Ni4PdAlGa2 in P4/mmm by WC → electronic density of states near the Fermi level (within about 0.4 eV) 0.423 states/eV per atom
CrPt₅ in P-62m, no. 189 by r2SCAN → electronic density of states near the Fermi level (within about 0.4 eV) 1.211 states/eV per atom, spin polarization P close to the Fermi level 42.80 %, highest spin moment of any atom 3.261 μ_B
Fe2B2O5 in P-1, Ge substituting for B (site 1 of 2), 1 in 8 by WC → electronic density of states near the Fermi level (within about 0.4 eV) 0.299 states/eV per atom, spin polarization P close to the Fermi level -94.46 %, net magnetic moment of the simulation cell (spin only) 32.99 μ_B, highest spin moment of any atom 3.614 μ_B
NbP₆Ta₄W in Imm2, no. 44, neutral vacant phosphorus site (next to 2 Nb, 3 Ta and 1 W), 36-atom cell by HSE06 → electronic density of states near the Fermi level (within about 0.4 eV) 0.255 states/eV per atom
AuZn in P213 by PBEsol → electronic density of states near the Fermi level (within about 0.4 eV) 0.242 states/eV per atom
S₅Sc₆Si in C2/m, no. 12 by HSE06 → electronic density of states near the Fermi level (within about 0.4 eV) 0.350 states/eV per atom
BiSc₂Te in C2/m, no. 12 by TM → electronic density of states near the Fermi level (within about 0.4 eV) 0.582 states/eV per atom
HfV₄Zr in F-43m, no. 216 by AM05 → electronic density of states near the Fermi level (within about 0.4 eV) 2.009 states/eV per atom